Calculated properties

1. β-Be17Ti2: r2SCAN cell volume per atom 9 A^3/atom
2. TlMnF6 [P-1]: r2SCAN+U mean Bader effective charge Q_B of Tl 2.00 e, mean Bader effective charge Q_B of Mn 2.08 e, mean Bader effective charge Q_B of F -0.68 e
3. In3MoO7 [P21]: r2SCAN mean combined spin moment of each Mo atom and the polarization it induces 0.99 Bohr magnetons
4. monoclinic KFe3H2As4O16 [C2/c, no. 15]: r2SCAN+U electron occupation of the 4s subshell per arsenic atom 0.5, occupied As 4s band center relative to the valence band maximum -8.69 eV, electron occupation of the 4p subshell per arsenic atom 1.2, occupied As 4p band center relative to the valence band maximum -4.72 eV, electron occupation of the 2p subshell per oxygen atom 5.0, occupied O 2p band center relative to the valence band maximum -2.53 eV
5. triclinic Co2Rb4S5 [P-1, no. 2]: r2SCAN+rVV10 net spin moment 0.0 μB/atom
6. hexagonal In6Pt5La7Ge3 [P-6, no. 174]: r2SCAN (remark: metallic, and in good metals electrons carry most of the heat) B/G 2.44, longitudinal sound velocity v_L 3.73 km/s, speed of sound (transverse waves) 1.92 km/s, average sound velocity 2.15 km/s, Debye temperature 220 K, glass limit of κ_lat 0.50 W m-1 K-1
7. tetragonal Pt3CeB [P4mm, no. 99]: r2SCAN C11 246 GPa, C12 149 GPa, C13 137 GPa, C33 260 GPa, C44 60.3 GPa, C66 108 GPa
8. monoclinic Bi2PtPd4 [C2/m, no. 12]: r2SCAN C44 49.6 GPa, C55 30.6 GPa, C66 36.2 GPa, C15 4.4 GPa, C25 -7.1 GPa, C35 9.3 GPa
9. orthorhombic TlCu2Gd2 [Cmmm, no. 65]: r2SCAN electron occupation of the 6s subshell per thallium atom 1.4, Tl 6s-band center vs. E_F (occupied states) -6.84 eV, electron occupation of the 6p subshell per thallium atom 2.3, Tl 6p-band center vs. E_F (occupied states) -1.81 eV
10. orthorhombic CrCaSi2O6 [Pbca, no. 61]: r2SCAN+U NN Si–O separation 1.59 Å, NN Cr–O separation 2.00 Å, NN Ca–O separation 2.23 Å
11. CaPd2Si3 [C2/m]: r2SCAN width of the hyperbolic region 0.00 eV, interband ε_2 averaged over 800–2500 nm 40
12. Lu5Si3B [P63/mcm]: r2SCAN DOS at E_F 0.67 per eV per atom
13. orthorhombic C12H9InO6 [Pmc21, no. 26]: r2SCAN+rVV10 effective mass of electrons 5.20 m_0
14. orthorhombic In2FeTi6 [Amm2, no. 38]: r2SCAN electric field gradient V_zz at Fe 7.96 ×10²¹ V/m², η of the EFG at Fe 0.01, electric field gradient V_zz at In 16.2 ×10²¹ V/m², η of the EFG at In 0.16, magnitude of e²qQ/h at the In site 303 MHz, highest-frequency In NQR line 50.4 MHz
15. Mn24Fe5 [Fmm2]: r2SCAN electron occupation of the 3d subshell per manganese atom 5.7, Mn 3d-band center vs. E_F (occupied states) -3.00 eV, electron occupation of the 3d subshell per iron atom 6.7, Fe 3d-band center vs. E_F (occupied states) -2.56 eV
16. tetragonal GaHfCo2 [P4/mmm, no. 123]: r2SCAN + spin-orbit coupling magneto-crystalline anisotropy energy density K_MCA 2.19 MJ/m³, magnetocrystalline energy 0.37 meV per magnetic atom, magnetic anisotropy field H_K 25 T, magnetic hardness parameter κ 7.40, upper limit of the energy product 10 kJ/m³, spin magnetization 0.22 T [experiment: GaHfCo2 (Heusler): saturation moment per atom 0.15 μB]
17. Fe3O4F2 [C2/m]: r2SCAN+U cell volume per atom 11 A^3/atom
18. tetragonal TiFeMgO4 [P41, no. 76]: r2SCAN+U shifted to the HSE06 gap long-wavelength refractive index 2.07, electronic dielectric constant 4.30, index of refraction n for 589 nm light 2.15, Δn (long-wavelength limit) 0.001, birefringence at 589 nm 0.003, constringence 17
19. rhombohedral GaRh2Sr [R-3m, no. 166]: r2SCAN K_0 111 GPa
20. cubic BiInPt [F-43m, no. 216]: r2SCAN formation energy from the elements -0.4 eV/atom
21. monoclinic Bi2AgCuMg2 [Pm, no. 6]: r2SCAN cell volume per atom 23 A^3/atom
22. tetragonal ordered V2In0.5Al0.5 [P4/mmm, no. 123]: r2SCAN interband ε_2 averaged over 800–2500 nm 21
23. Sr3Zn3In [C2/m]: r2SCAN Sr 4d PDOS at E_F (states/eV/Sr atom) 0.78, Zn 3d PDOS at E_F (states/eV/Zn atom) 0.007, In 5s PDOS at E_F (states/eV/In atom) 0.030, In 5p PDOS at E_F (states/eV/In atom) 0.67
24. tetragonal FeMn4V5 [P4/mmm, no. 123]: r2SCAN worst-axis ρ_0λ 12.7 ×10⁻¹⁶ Ω m², spin polarisation of the current 63 %
25. rhombohedral IrLaSi2 [R-3m, no. 166]: r2SCAN unscreened Drude plasma frequency ħω_p 3.48 eV, smallest principal Drude plasma energy ħω_p 2.79 eV, ħω of the lowest plasmon 15.81 eV, absorptance averaged over the solar spectrum in the opaque limit 49 %, luminous transmittance of a 10 nm thick film 38 %, width of the hyperbolic region 0.00 eV
26. tetragonal FeCu2SiSe4 [I-42m, no. 121]: r2SCAN K_0 72 GPa
27. orthorhombic Bi5Ba [Cmmm, no. 65]: r2SCAN+rVV10 worst-axis ρ_0λ 22.4 ×10⁻¹⁶ Ω m²
28. monoclinic C10H6Br4Cl2CuN2 [C2/c, no. 15]: r2SCAN+rVV10 mean Bader effective charge Q_B of Cu 1.03 e, mean Bader effective charge Q_B of C 0.21 e, mean Bader effective charge Q_B of N -1.31 e, mean Bader effective charge Q_B of H 0.13 e, mean Bader effective charge Q_B of Br -0.01 e, mean Bader effective charge Q_B of Cl -0.62 e
29. orthorhombic Zn5Ca2Ge3 [Ibam, no. 72]: r2SCAN CIELAB lightness L* 78, CIE a* -1, yellowness (b*) -2, chroma (C*_ab) 2
30. HfCo7 [P4/mmm]: r2SCAN interband contribution to ε_2 at 0.5 eV 63, interband contribution to ε_2 at 0.75 eV 65, interband contribution to ε_2 at 1 eV 65, interband contribution to ε_2 at 1.25 eV 46, interband contribution to ε_2 at 1.5 eV 32, interband contribution to ε_2 at 2 eV 29
31. tetragonal PtNb5Ta2 [I4/mmm, no. 139]: r2SCAN CIELAB lightness L* 84, CIE a* 1, yellowness (b*) 4, chroma (C*_ab) 4
32. ScCu5Sn2 [P4/mmm], 119Sn Mössbauer spectrum: r2SCAN mean isomer shift δ with respect to CaSnO3 or SnO2 1.52 mm/s